CsKUBr6 (space group F-43m), +0.5% biaxial strain in the (111) plane; DFT (PBEsol); magnetic moment per atom 0.22 μB per atom
MnCu4Al5 (space group P4/mmm); rSCAN; magnetic moment per atom 0.23 μB per atom
Co-Cu-In compound Co2CuIn2 (space group No. 139), +2.4% axial strain along [100] at fixed cross-section; r2SCAN meta-GGA; magnetic moment per atom 0.70 μB per atom
MnNF (space group Pmn21), at 4 GPa; PBEsol+U; magnetic moment per atom 0.00 μB per atom
Rh-Co-Ni compound RhCo2Ni (space group No. 25), +1.5% equibiaxial strain in (001), other strain components zero; DFT (PBEsol); magnetic moment per atom 1.21 μB per atom
Ge4MnS5 (space group No. 79), FM state; HSE06 hybrid DFT; magnetic moment per atom 0.50 μB per atom
KMnOSe (space group No. 129); r2SCAN+rVV10 (remark: not the ground state); magnetic moment per atom 1.00 μB per atom
Ge3NiS2Te2 (space group No. 166), using the SnGe3S2Te2 cell parameters; r2SCAN meta-GGA; magnetic moment per atom 0.25 μB per atom
Mo-Mn-Al compound MoMn2Al5 (space group No. 139), uniaxially strained by -4.5% along [100]; HSEsol; magnetic moment per atom 0.84 μB per atom
CoFCl (space group P21/m), spins up-up-down-down; B3PW91; magnetic moment per atom 0.00 μB per atom
Fe-Au-Ga compound FeAu2Ga (space group No. 225); vdW-DF-C09 (remark: not the ground state); magnetic moment per atom 0.75 μB per atom
cesium copper cobalt sulfide (CsCuCoS2) (space group No. 119), uniaxially strained by +4.5% along [001]; HSE06 hybrid DFT; magnetic moment per atom 0.60 μB per atom
Br2CrFGa (space group No. 123), ↑↓↑↓ spin stacking of (001) planes; PBEsol+SOC; magnetic moment per atom 0.00 μB per atom
rubidium thallium ruthenium fluoride (RbTlRuF6) (space group No. 216); SOGGA11; magnetic moment per atom 0.22 μB per atom
Ru-Co-Ni compound Ru3Co3Ni (space group No. 107); HSEsol (remark: doubtful: the run may have ended in a false, metastable or unconverged electronic or spin state); magnetic moment per atom 1.39 μB per atom
Ni-Ag compound Ni7Ag (space group No. 225), using the Cu7Ag cell parameters; DFT (PBEsol); magnetic moment per atom 0.50 μB per atom
S5SeV3 (space group No. 156); TM; magnetic moment per atom 0.29 μB per atom
BaC2CoO6 (space group No. 166), ↑↓↑↓ spin stacking of (10-10) planes; HSE12s; magnetic moment per atom 0.00 μB per atom
Mo-Co compound Mo7Co (space group No. 166); r2SCAN meta-GGA (remark: not the ground state); magnetic moment per atom 0.31 μB per atom
chromium niobium zirconium nitride (Cr3NbZr2N6) (space group No. 156), using the Cr3NbTi2N6 cell parameters; HSE06 hybrid DFT; magnetic moment per atom 0.59 μB per atom
manganese diboride (space group No. 191), using the NbB2 cell parameters; TPSS; magnetic moment per atom 1.01 μB per atom [experimental value: unstrained MnB2 (AlB2 type, P6/mmm): saturation moment per atom = 0.0633 μB]
Ru-Co-Ag-Al compound Ru3CoAgAl4 (space group No. 42), +3.6% (001) biaxial strain; HSE06 hybrid DFT; magnetic moment per atom 0.32 μB per atom
nickel gallium lead oxide (NiGaPb2O6) (space group No. 146); PBEsol+SOC; magnetic moment per atom 0.21 μB per atom
As2Ni3O8 (space group No. 2); r2SCAN meta-GGA (remark: doubtful: two programs disagree under PBEsol); magnetic moment per atom 0.31 μB per atom